| Crystal | Symmetry | Case | Functional | Remark | Result |
|---|---|---|---|---|---|
| cobalt monoboride(100) surface | Pnma | t$_{film}$ = 5.2 Å | SevenNet-0 (machine-learned potential) | - | surface energy 2.73 J/m2 |
| Zn$_2$Hg$_2$BeTe$_5$ | R3m | - | PET-MAD-S 1.6+D3(BJ) (machine-learned potential) | without LO-TO splitting | highest zone-center phonon frequency 468 cm-1 |
| Ga₄Tl₄SeSTe₆ | Amm2, no. 38 | - | MACE-MPA-0 (machine-learned potential) | - | highest zone-centre vibration of the computed cell 294.1 cm⁻¹; energy of mixing from Tl2Ga2SeTe3 and Tl2Ga2STe3 in the Cmcm structure 0.140 meV/atom |
| SnVS$_4$ | P2/m | tin-site aluminum, sublattice concentration 1/4 | HSE06 | not the ground state | net spin moment of the cell 0.000 μB; largest spin moment on one atom 1.061 μB |
| orthorhombic zinc germanium nitride(100) surface | - | t$_{film}$ = 8.2 Å | PBEsol | - | electron affinity 4.49 eV |
| Y$_2$MgTe$_4$ | P$\bar{6}$m2 | neutral yttrium vacancy defect, calculated in a cell of 28 atoms | PBEsol | doubtful: the moment doesn't fit the electron count, so bands are partly filled on this k-mesh | net spin moment of the cell 1.255 μB; largest spin moment on one atom 0.568 μB |
| ZnMgBr$_4$ | C2/m | - | PBEsol+D3(BJ) | - | mean electron effective mass 0.32 m_e |
| Ni$_8$CoFe$_3$ | Pmmm | nickel-site gold (site 2 of 5), x_Au = 12.5% | PBE | - | lattice constant a 3.577 Å; lattice constant b 3.659 Å; lattice constant c 10.75 Å; mean distance from the doped site to its 12 nearest neighbours 2.611 Å; change in volume per atom 5.727 % |